First-principles data

At the ωB97M-V//ωB97X-D3(BJ) level, the gas-phase dissociative ionization e⁻ + SiH2(thf) → SiH(thf) + H⁺ + 2 e⁻ (thf: tetrahydrofuran) (remark: not checked against measurements) shows a thermochemical threshold energy at 0 K of 16.81 eV. According to r2SCAN-D4//ωB97X-D3(BJ), the gas-phase dissociative ionization e⁻ + CF3NO → CF3N⁺ (rearranged) + O + 2 e⁻ (parent molecule: trifluoronitrosomethane) has a thermochemical threshold energy at 0 K of 15.90 eV. At the PBE0-D3(BJ)//ωB97X-D3(BJ) level, the gas-phase dissociative ionization e⁻ + Au(PMe3) → Au⁺ + PMe3 + 2 e⁻ (remark: not checked against measurements) shows a thermochemical threshold energy at 0 K of 10.73 eV. At the PBE0-D3(BJ)//ωB97X-D3(BJ) level, the gas-phase ion-pair formation e⁻ + EtCp → C5H4⁻ (SMILES [C]1C=CC=C1) + C2H5⁺ + e⁻ (parent molecule: ethylcyclopentadienyl radical) (remark: not checked against measurements) shows a thermochemical threshold energy at 0 K of 10.83 eV.